DFT results

When cubic Hf4CN3 [#221] is calculated with PET-OMAD-S (machine-learned potential), the highest zone-centre vibration of the computed cell is 586.8 cm⁻¹ and the energy of mixing from HfC and HfN in the Fm-3m structure is -51.66 meV/atom.
We ran PW91 on a neutral platinum vacancy defect (Vac_Pt) (next to 8 Pt and 4 Ru) in tetragonal RuPt4 [#139] (simulation box of 25 atoms) and found that its density of states within about 0.4 eV of the Fermi level is 1.268 states/eV per atom.
We ran DFT-PBEsol on a two-dimensional (2D) nanosheet of Nb2PdS6 and found that its energy of formation is -0.88 eV/atom.
We ran DFT-r2SCAN on a film, in (11-20) orientation, of PdAu (film thickness ~8 Å, {110}-oriented with respect to the parent cubic axes, Pt in place of the outermost Pd) and found that its calculated band gap is 0.00 eV.